At the r2SCAN+rVV10 level, a 3-atom Ta cluster on bare CoSi2(111), ending in a Si-Co-Si trilayer (remark: this method missed its lab check; reactions weren't searched for, so a lower one may exist) shows an energy difference E(surface bonds broken) − E(lowest intact form) of -1.35 eV.
According to G0W0@ωB97X-D3(BJ)//ωB97X-D3(BJ), gaseous Zn(NHMe)2 (name: bis(methylamido)zinc) has a binding energy of occupied level 1, counted from the highest, with levels of like energy grouped of 8.4 eV.
According to DFT (r2SCAN), a free-standing (111) slab, 0.71 nm thick, of gold [Fm-3m] (3 atomic layers thick, top surface covered by an ordered oxygen overlayer at 6.8 atoms nm⁻², T = 300 K, current ∥ [10-1], from atomic-sphere projections) (remark: partly reconstructed from the ideal cut; the adsorbed layer is unstable against desorbing as molecules) has a proportion of the total ballistic conductance G_bal in the oxygen adlayer of 8.6 %, a fraction of the ballistic conductance carried by layer 1 from the top of 21.3 %, a fraction of the ballistic conductance carried by layer 2 from the top of 32.7 % and a fraction of the ballistic conductance carried by layer 3 from the top of 37.4 %.
At the HSE06-D3(BJ) on r2SCAN+rVV10 geometries level, a bilayer of WSiGeN4 (N-Si-N-W-N-Ge-N from the bottom) on MoSi2N4 in AbBcBbA CaAbAaC stacking (stacking listed bottom to top, anions in uppercase, layers strained to a common in-plane lattice constant) (remark: not checked against measurements; sensitive to the layer spacing, which this method didn't relax) shows a relative stacking energy (reference: AbBcBbA BcCaCcB) of 0.08 meV per unit cell.
At the hybrid DFT (HSE06) level, an O atom (bonded to 3 Zr at 1.96 to 2.18 Å; 3.3 Å from the defect's centre; 1.6 Å into the amorphous ZrO2 from the interface) at an O vacancy (charge +2; 2.8 Å into the amorphous ZrO2 from the interface) in a stack of a-ZrO2/a-SiO2 stack (remark: one small model of the interface; includes a wider rearrangement of the stack; atoms move off their sites) shows an IAO-derived net atomic charge q(O) in the ground state of -0.77 e.
According to DFT (r2SCAN), an In atom (bonded to 5 O; 3.68 Å from the defect) at an O vacancy holding one H (charge -1; as H on metal; the missing O was bonded to 1 Ga and 2 Zn; nearest metals Ga at 1.6 Å, Zn at 1.7 Å, Zn at 2.3 Å, Zn at 3.1 Å and Zn at 3.2 Å) in amorphous In-Ga-Zn oxide (In:Ga:Zn = 1:1:4) (remark: such values missed their lab check, which had only other elements; a learned potential made the glass; metals trap two of the electrons, and in HSE06 such forms are almost never as stable as charge +1) has a ¹¹⁵In C_Q of -270 MHz and an electric-field-gradient (EFG) asymmetry η of 0.31.
According to DFT (LDA), perovskite PbTiO3 with 1 Ti replaced by Zr in a supercell of 8 formula units (unstressed P4mm structure, pseudo-cubic axes ordered a ≤ b ≤ c) (remark: the same calculation in r2SCAN+rVV10 missed its lab check; functionals give different forms of the perovskite cell; the cell is polar, so this may be a frozen ferroelectric's response) has an ω_soft (E ∥ a) of 63 cm⁻¹, a b-axis soft-mode frequency of 63 cm⁻¹, a soft-mode frequency ωs in the c direction of 145 cm⁻¹, a proportion of the ionic dielectric response along a arising from the soft phonon of 0.15, a soft-mode dielectric strength normalised to the sum over all polar phonons (E ∥ b) of 0.15 and a ratio of the soft-mode dielectric strength to the ionic permittivity along c of 0.45.
According to DFT (r2SCAN), an In atom (bonded to 6 O; 2.82 Å from the defect) at interstitial H (charge +1; as a hydroxyl; nearest metals Zn at 2.2 Å, In at 2.5 Å, Zn at 2.5 Å, In at 2.5 Å and In at 2.6 Å) in amorphous In-Ga-Zn oxide (In:Ga:Zn = 5:1:6) (remark: not checked against measurements; a learned potential made the glass; without the cell's charged background, about 0.2 eV higher per unit of positive charge; with the core hole its sign may differ) has an initial-state In 1s binding energy relative to the average for indium in the defect-free film of -0.21 eV and an In 1s BE shift (initial state only, same atom, defective minus pristine) of 0.32 eV.